First-principles data

The band of the Ge-O stretch of OH bonded to Ge (one mode per cell) at the reacting site before the step Ge-O-H* + HfCl4 → Ge-O-HfCl3* + HCl (earlier: GeCl4 binds at O-H and loses Cl as HCl, then H2O replaces the grafted group's Cl with OH, releasing HCl (three times)) on SiO₂(101) (α-cristobalite, 4.9 single silanols/nm²) (cell area 1.6 nm²) was studied in rev-vdW-DF2 (remark: such values missed their lab check in r2SCAN+rVV10), where its harm. freq. equals 695 cm^-1.

Within r²SCAN+rVV10, the band of the bend of CH bonded to two C and two Mo (the 7th highest in wavenumber of 7 such; 3 modes per cell) at the reacting site before the step C5H5* → C5H4* + H* (earlier: Cp is adsorbed alone) on adsorbate-free Mo(110) (cell area 1.1 nm²) (remark: such values missed their lab check in r2SCAN+rVV10) is found to have an intensity-weighted band center in the harmonic approximation of 771 cm^-1 and a harmonic frequency with H replaced by D of 611 cm^-1.

The band of the Si-H stretch of SiH bonded to three Si (4 modes per cell) beside the reacting site before the step SnCl4(g) → SnCl3* + Cl* (at two bonded surface atoms (bare Si and bare Si)) on Si(110) surface with all other sites capped by H (cell area 1.3 nm²) was studied in DFT (PBEsol), where its intensity-weighted band center in the harmonic approximation equals 2077 cm^-1.

Within r²SCAN+rVV10, the band of the symmetric C-H stretch of CH3 bonded to N (one mode per cell) at the reacting site after the step SiMe3(NMe2) → SiMe3* + NMe2* on uncovered hexagonal La₂O₃(0001) (cell area 1.2 nm²) (remark: such values missed their lab check in r2SCAN+rVV10; the product may have lower forms) is found to have a harm. freq. of 2907 cm^-1, an anharmonic vibrational frequency in the Morse approximation of 2773 cm^-1 and a harmonic frequency with H replaced by D of 2093 cm^-1.

The Vac_Ga-Si_Ga complex in 3C-gallium monophosphide (charge -2, Cs symmetry, local vibrational mode: the 3rd highest of 4) was studied in DFT (r2SCAN), where its harm. freq. equals 433 cm^-1, its harmonic mode frequency ω (64-site supercell, Brillouin zone sampled at one point) equals 431 cm^-1 and its harmonic vibrational frequency with silicon-30 substituted for the defect's silicon-28 atom equals 426 cm^-1.

Within RPBE at r²SCAN's lattice, the Hᵢ-Hf_Al complex in wurtzite aluminium nitride in P6₃mc, hexagonal (charge -1, C1 symmetry, local vibrational mode: the 2nd highest of 3) is found to have a harm. freq. of 1467 cm^-1.

The band of the bend of OH bonded to two Hf (mixed with the antisymmetric Hf-O stretch of O bonded to three Hf; the 4th highest in wavenumber of 4 such; one mode per cell) at the reacting site before the step O-H* + (O)2HfCl2* → (O)3HfCl* + HCl (earlier: HfCl4 binds at O-H and loses Cl as HCl, then the grafted group loses Cl as HCl to another O-H; one surface proton had also moved) on hydroxylated (001) face of monoclinic-phase HfO₂ with bridge-bonded OH at an areal density of 7.6 nm⁻² (cell area 1.1 nm²) was studied in rev-vdW-DF2 (remark: such values missed their lab check in r2SCAN+rVV10; less sure, as it couples to atoms that were held), where its harm. freq. equals 666 cm^-1.

Sc on Si's site next to interstitial F in 4H-SiC in P63mc (4H polytype, charge -2, Cs symmetry, local vibrational mode: the highest of 4, mostly of atoms other than the defect's F) was studied in PBEsol at r²SCAN's lattice, where its harm. freq. equals 1035 cm^-1.

The Hᵢ-Ga_Mg complex in rock-salt magnesium monoxide (charge -2, C3v symmetry, local vibrational mode: the 2nd highest of 2, 2-fold degenerate) was studied in RPBE at r²SCAN's lattice, where its harmonic mode frequency ω (78-site supercell, Brillouin zone sampled at one point) equals 1633 cm^-1.

Within r²SCAN+rVV10, the band of the antisymmetric N-H stretch of weakly hydrogen-bonded NH2 bonded to Si (2 modes per cell) at the reacting site after the step N-H* + SiPh(OMe)3 → N-SiPh(OMe)2* + MeOH on β-Si₃N₄(0001) covered with NH₂ (6.0 nm⁻²) and NH (6.0 nm⁻²) (cell area 1.5 nm²) (remark: such values missed their lab check in r2SCAN+rVV10; the product may have lower forms) is found to have an intensity-weighted band center in the harmonic approximation of 3588 cm^-1 and a harmonic frequency with H replaced by D of 2644 cm^-1.

The band of the antisymmetric N-C stretch of CH3 bonded to N (mixed with the rock of CH3 bonded to N; the 2nd highest in wavenumber of 3 such; one mode per cell) at the reacting site after the step Ti(NMe2)4 → Ti(NMe2)3* + NMe2* on adsorbate-free Ru(0001) (cell area 1.0 nm²) was studied in DFT (PBEsol) (remark: such values missed their lab check in r2SCAN+rVV10; the product may have lower forms), where its harm. freq. equals 1126 cm^-1.

Within DFT (r2SCAN), the Mg_C-B_C complex in carbon in Fd3̄m, cubic (charge 0, Cs but nearly C3v symmetry, local vibrational mode: the highest of 2, mainly a stretch of C-B) is found to have a harm. freq. of 1400 cm^-1, a harmonic vibrational frequency with the defect's ¹¹B replaced by ¹⁰B of 1424 cm^-1 and a harmonic frequency with ¹³C replacing one ¹²C atom 1.51 Å from the defect's B of 1386 cm^-1.